{"compound": "reaction MoH2Cp2* → MoHCp2* + H* on Mo(110) precovered with 11.4 H per nm²", "system": "surface cell area 1.75 nm²", "method": "harmonic transition-state theory on rev-vdW-DF2", "remark": "this method missed its lab check on clean surfaces' barriers; an adsorbate's ring lies on the surface, and has nearly left its metal; an adsorbed state may be short-lived; may be too fast, as any rise to the separated fragments isn't counted", "log10 of the forward rate constant in s⁻¹ (200 °C)": 12.0, "log10 of the forward rate constant in s⁻¹ (300 °C)": 12.2, "log10 of the forward rate constant in s⁻¹ (400 °C)": 12.4}
{"compound": "a-In–Ga–Zn–O with cation ratio In:Ga:Zn = 2:1:3", "system": "O atom (bonded to 2 In and 2 Zn; 2.66 Å from the defect) at an O vacancy holding one H (charge -1; as H on metal; the missing O was bonded to 2 In and 2 Zn; nearest metals Zn at 1.8 Å, Zn at 1.9 Å, In at 2.4 Å, In at 3.1 Å and Zn at 3.5 Å)", "method": "r2SCAN meta-GGA", "remark": "such values missed their lab check; a learned potential made the glass; the structure isn't a minimum in HSE06; it may ionize in a larger cell; metals trap two of the electrons, and in HSE06 such forms are almost never as stable as charge +1", "quadrupole coupling C_Q of ¹⁷O [MHz]": -1.64, "field-gradient asymmetry η": 0.57}
{"compound": "the gas-phase protolysis WO(OH)3F + H2O → WO(OH)4 + HF", "method": "PW6B95-D3(BJ)//ωB97X-D3(BJ)", "remark": "the same calculation in ωB97M-V missed its lab check on activation energies; the saddle lies below the separated products", "activation enthalpy at 298 K (from separated reactants, singlet path) [kJ/mol]": 12.4}
{"compound": "amorphous Ga-Zn oxide (Ga:Zn = 1:1)", "system": "Zn atom (bonded to 4 O; 3.89 Å from the defect) at an O vacancy holding one H (charge -1; as H on metal; the missing O was bonded to 2 Ga and 1 Zn; nearest metals Ga at 1.2 Å, Ga at 1.8 Å, Zn at 2.1 Å, Ga at 3.4 Å and Ga at 3.7 Å)", "method": "r2SCAN meta-GGA", "remark": "not checked against measurements; a learned potential made the glass; metals trap two of the electrons; without the cell's charged background, about 0.2 eV higher per unit of positive charge; with the core hole its sign may differ", "initial-state Zn 1s binding-energy shift (relative to its element's mean in the defect-free film) [eV]": 0.40, "initial-state Zn 1s binding-energy shift (relative to the same atom without the defect) [eV]": -0.09}
{"compound": "cubic CoSi2", "space_group": "Fm-3m, No. 225", "system": "Ar_i center, minimum-energy configuration, Ar_Co plus kicked-out Co, Ar coordination 8 Si + 1 Co, off-lattice host Co", "method": "r2SCAN meta-GGA", "remark": "rough, from a coarse k-mesh", "relaxation volume [Å³]": 25.1}
{"compound": "the reaction SiCH3* → CH3* + Si* on Si-terminated Mo5Si3(110)", "method": "rev-vdW-DF2", "remark": "this method missed its lab check; a much lower path may exist", "activation barrier from the adsorbed reactant [eV]": 1.45}
{"compound": "diamond cubic Si", "space_group": "Fd-3m", "system": "Ag on Si's site next to interstitial H, charge 0, spin 1, about C3v symmetry, nucleus: Si with 4 Si at 2.34 to 2.36 Å, 5.81 Å from the atom with the most spin, mean of 3 alike", "method": "HSE06 hybrid DFT", "remark": "not fully relaxed; the isotropic part lacks core polarization", "principal ²⁹Si hyperfine value (smallest in size) [MHz]": -2.95, "principal ²⁹Si hyperfine value (middle in size) [MHz]": -3.10, "principal ²⁹Si hyperfine value (largest in size) [MHz]": -5.09}
{"compound": "2H-MoSe2", "system": "Pb_Mo center", "method": "r2SCAN+rVV10 with HSE06 band edges", "remark": "spin-orbit coupling matters here, and is left out; a charge may not be stable", "transition level above valence band (+1/0) [eV]": 0.10, "transition level below conduction band (+1/0) [eV]": 1.29}
{"compound": "cubic In2O3", "system": "Al_In-Zn_In, charge 0, spin 1/2, on the In site with 6 O at a mean 2.18 Å and the In site with 6 O at a mean 2.19 Å, about C1 symmetry, nucleus: O with 1 Al at 1.99 Å and 2 In at 2.24 to 2.35 Å, with the most spin", "method": "PBEsol on HSE06 geometries", "remark": "a lower, rearranged state exists", "isotropic ¹⁷O hyperfine coupling a [MHz]": -24.4, "axial ¹⁷O hyperfine coupling b (A∥ = a + 2b) [MHz]": -83.9, "quadrupole coupling eQVzz/h of ¹⁷O [MHz]": -7.68, "net spin on the atom (in its Voronoi cell) [electrons]": 0.568}
{"compound": "Cd-substituted SiGe (F-43m, 3.12% Cd occupancy on the Si site, 7.3×10²⁰ cm⁻³)", "system": "ordered-alloy model without spin-orbit coupling, periodic arrangement of neutral dopant atoms, undoped bulk r2SCAN cell dimensions", "method": "r2SCAN meta-GGA", "remark": "not checked against measurements; its carriers are neither clearly free nor bound", "shift of the conduction band edge on doping (aligned at the host's cores) [eV]": 0.075, "spectral weight kept by the conduction band edge [%]": 97, "share of the conduction band edge on Cd [%]": 0.9}
{"compound": "bixbyite Y2O3 exposing an adsorbate-free (111) plane", "system": "surface O atom (bonded to H and 3 Y; 0.2 Å above the adsorbate-free surface's top heavy atom) beside reacted EtOH (split into C2H5O (on Y) and H (on O)), surface coverage 0.52 nm⁻²", "method": "r2SCAN+rVV10", "remark": "other products may be lower", "bond length O-H [Å]": 0.96, "shortest bond length O-Y [Å]": 2.40, "longest bond length O-Y [Å]": 2.45}
{"compound": "a-InGaO (In:Ga = 3:1)", "system": "O atom (bonded to 3 In; 3.97 Å from the defect) at an O vacancy holding one H (charge -1; as H on metal; the missing O was bonded to 3 In and 1 Ga; nearest metals In at 1.9 Å, In at 2.0 Å, Ga at 2.1 Å, In at 2.7 Å and Ga at 3.7 Å)", "method": "LAK on r2SCAN geometries", "remark": "such values missed their lab check; a learned potential made the glass; it may ionize in a larger cell; metals trap two of the electrons, and in HSE06 such forms are almost never as stable as charge +1", "quadrupole coupling C_Q of ¹⁷O [MHz]": 4.35}